Task: estimate the HSE06 on r2SCAN geometries result for an O atom (bonded to 1 In, 1 Ga and 1 Zn; 2.93 Å from the defect) at an O vacancy (charge +2; the missing O was bonded to 2 In, 1 Ga and 1 Zn; nearest metals In at 2.3 Å, Zn at 2.4 Å, In at 2.5 Å, Ga at 2.8 Å and Zn at 3.3 Å) in amorphous InGaZnO4 (remark: such values missed their lab check; a learned potential made the glass).
Answer: quadrupole coupling C_Q of ¹⁷O 4.33 MHz

Task: estimate the LAK on r2SCAN geometries result for an O atom (bonded to 2 In, 1 Ga and 1 Zn at 1.87 to 2.43 Å) in In-Ga-Zn oxide (amorphous, 10:1:1 metal atomic ratio) (defect-free, melt-quenched sample 4) (remark: such values missed their lab check; a learned potential made the glass).
Answer: quadrupole coupling C_Q of ¹⁷O 1.84 MHz

Q: What does r²SCAN give for an O atom (bonded to 3 In and 1 Zn; 3.42 Å from the defect) at an O vacancy (charge +2; the missing O was bonded to 2 In and 1 Ga; nearest metals In at 2.2 Å, In at 2.5 Å, Ga at 3.0 Å, Ga at 3.1 Å and In at 3.3 Å) in In-Ga-Zn oxide (amorphous, 3:1:2 metal atomic ratio) (remark: such values missed their lab check; a learned potential made the glass; includes a lasting rearrangement of the glass; the sign means little, as η is near 1)?
A: The quadrupole coupling C_Q of ¹⁷O is 1.73 MHz and the field-gradient asymmetry η is 0.90.